Q: What does HSE06 give for monoclinic Rb$_5$RaK$_4$Cu$_2$Sb$_4$ (Cm) (near pair) (remark: doubtful)?
A: The net spin moment of the cell is 0.000 μB.

Q: What does rev-vdW-DF2 give for Ta9As2Te16 (P1) (far pair) (remark: doubtful: it includes the strain energy of another functional's geometry)?
A: The interaction energy of the pair (negative for attraction) is 0.072 eV.